DFT results

clean (111) surface of germanium in its 2×2 adatom reconstruction, reaction SiH3CH3(g) → SiH2CH3* + H* (dissociative adsorption; SiH2CH3 goes to the Ge rest atom and H to the Ge adatom) at an adatom and the nearest rest atom (bare Ge and bare Ge), 1.66 nm² surface cell
functional: RPBE//r²SCAN+rVV10
remark: not checked against measurements
adsorption energy before reaction (negative if bound): 0.14 eV
reaction energy (from the separated reactants to the product): -0.18 eV

gas-phase dissociative ionization e⁻ + Zn(OMe)2 → Zn(OMe)⁺ + OCH3 + 2 e⁻
functional: PBE0-D3(BJ)//ωB97X-D3(BJ)
remark: not checked against measurements
thermochemical threshold energy at 0 K: 11.72 eV

dissociation of adsorbed MoCl₅ into adsorbed MoCl₄ and Cl on C₂H₅-precovered Mo(110) (3.6 C₂H₅ per nm²), surface cell area 1.12 nm²
functional: rev-vdW-DF2
remark: this method missed its lab check on clean surfaces' barriers; the clean surface's value is doubtful; only an estimate, as no saddle converged; further bonds break past the saddle
energy of the transition state less that on the clean surface, both relative to the gas: 0.77 eV

ZnSe [F-43m], coherent twin boundary on (111), a rotation twin, under 3% tensile strain along the plane's normal, counting the work against that constant stress, repeated every 34 Å
functional: HSE06 on r²SCAN geometries
remark: not checked against measurements; a shift away from the gap comes only from the repetition
computed band gap narrowing: -0.002 eV
valence band edge relative to the perfect crystal's: 0.003 eV
conduction band edge relative to the perfect crystal's: 0.005 eV

freestanding (11-20)-oriented α-Al₂O₃ (corundum structure, R-3c) film 6 cation layers thick, indexed in a 4.8 × 4.8 × 13.0 Å basis, double-sided NH₃ adsorption, 1 per side per 36 Å² cell
functional: r²SCAN+rVV10
remark: not checked against measurements; sensitive to the arrangement of H; the k-mesh can miss a band edge
electron affinity (from the bulk band edge, mean of both faces): -0.49 eV

near-interfacial N-centered dangling bond in Al₂O₃-on-Al₀.₂₅Ga₀.₇₅N(0001) (back-bond atoms: 2 Ga, 1 Al), 1.1 Å into the Al0.25Ga0.75N from interface 2, the N face, (000-1), of Al0.25Ga0.75N against Al2O3, total charge 0, reaction: N• + H2 → N-H + H
functional: r2SCAN meta-GGA
remark: one path at one site in one model; a doubtful saddle; no saddle lies above both ends; not checked against measurements
energy of the transition state relative to the neutral dangling bond alone and H2 in the gas: 0.79 eV

low-density a-InGaZnO₄ (ρ = 4.75 g/cm³), O atom (bonded to 1 In, 1 Ga and 1 Zn; 3.19 Å from the defect) at an O vacancy holding one H (charge +1; as H on metal; the missing O was bonded to 1 Ga and 3 Zn; nearest metals Ga at 1.7 Å, Zn at 2.0 Å, Zn at 2.3 Å, Zn at 2.6 Å and Ga at 3.8 Å)
functional: HSE06 on r²SCAN geometries
remark: such values missed their lab check; a learned potential made the glass
quadrupole coupling C_Q of ¹⁷O: 6.04 MHz

surface step AlH(CH₃)₂F* + IrF₅* → Al(CH₃)₂F* + IrHF₅* on the Al/Ir-terminated (110) face of IrAl
functional: harmonic transition-state theory on rev-vdW-DF2
remark: this method missed its lab check on barriers; a bond is so stretched that an adsorbate may be little more than its pieces; only an estimate, as no saddle converged
log10 of the forward rate constant in s⁻¹ (200 °C, per site at unit coverages): 2.8
log10 of the forward rate constant in s⁻¹ (300 °C, per site at unit coverages): 4.6
log10 of the forward rate constant in s⁻¹ (400 °C, per site at unit coverages): 5.9

amorphous Ga-Zn oxide (Ga:Zn = 2:1), O atom (bonded to 2 Ga and 2 Zn; 3.89 Å from the defect) at an O vacancy (charge +2; the missing O was bonded to 2 Ga and 2 Zn; nearest metals Ga at 1.8 Å, Zn at 2.3 Å, Zn at 2.6 Å, Ga at 2.6 Å and Zn at 3.0 Å)
functional: HSE06 on r²SCAN geometries
remark: such values missed their lab check; a learned potential made the glass; includes a lasting rearrangement of the glass; the sign means little, as η is near 1
quadrupole coupling C_Q of ¹⁷O: -2.54 MHz

wurtzite GaN [P63mc], P on N's site next to interstitial F, charge -1, atom: F with 3 Ga at 1.95 to 2.13 Å, 5 N at 2.34 to 2.47 Å and 1 P at 2.37 Å, part of the defect
functional: r2SCAN meta-GGA
Bader charge of F (ground state): -0.84 e

a 2-atom Cu cluster on monolayer MoS2, unreacted with the surface
functional: rev-vdW-DF2
remark: the same calculation in r2SCAN+rVV10 missed its lab check
energy of the heaped or upright form less the flat-lying form: -0.06 eV

diamond cubic Si, substitutional Zn complexed with Fe at an interstitial site (Zn_Si–Feᵢ), charge -1, spin 3/2, about C3v symmetry, nucleus: Si with 4 Si at 2.35 to 2.39 Å and 1 Fe at 2.80 Å, 2.8 Å from the atom with the most spin, mean of 3 alike
functional: HSE06 hybrid DFT
remark: the isotropic part lacks core polarization
isotropic ²⁹Si hyperfine coupling a: -6.50 MHz
axial ²⁹Si hyperfine coupling b (A∥ = a + 2b): 0.85 MHz

indium zinc oxide (amorphous, 1 In per 5 Zn), Zn atom (bonded to 4 O; 2.42 Å from the defect) at interstitial H (charge -1; as H on metal; nearest metals Zn at 1.6 Å, Zn at 1.9 Å, Zn at 2.4 Å, Zn at 2.4 Å and Zn at 2.9 Å)
functional: LAK on r²SCAN geometries
remark: such values missed their lab check; a learned potential made the glass; usually not the lowest form at this charge
quadrupole coupling C_Q of ⁶⁷Zn: -16.6 MHz

dissociative electron attachment to gas-phase MoO₂ClI yielding O⁻ and MoOClI
functional: CCSD(T)//ωB97X-D3(BJ)
remark: not checked against measurements; some of this molecule's thresholds have a large triples correction
thermochemical threshold energy at 0 K: 4.75 eV

amorphous indium gallium zinc oxide with an atomic ratio of In:Ga:Zn = 4:2:3, O atom (bonded to 1 In, 1 Ga and 1 Zn; 3.61 Å from the defect) at an O vacancy (charge 0; the missing O was bonded to 2 In and 1 Ga; nearest metals Ga at 1.6 Å, In at 1.8 Å, In at 1.9 Å, In at 3.1 Å and Ga at 3.3 Å)
functional: LAK on r²SCAN geometries
remark: such values missed their lab check; a learned potential made the glass
quadrupole coupling C_Q of ¹⁷O: 4.38 MHz

isolated neutral I–Au atom pair, lowest-lying state found, measured from the free-atom dissociation limit
functional: scalar-relativistic MP2
remark: not checked against measurements
interaction energy (1 Å apart): 351.7 eV
interaction energy (1.1 Å apart): 223.1 eV
interaction energy (1.2 Å apart): 141.6 eV
interaction energy (1.3 Å apart): 90.02 eV
interaction energy (1.4 Å apart): 57.06 eV
interaction energy (1.5 Å apart): 35.79 eV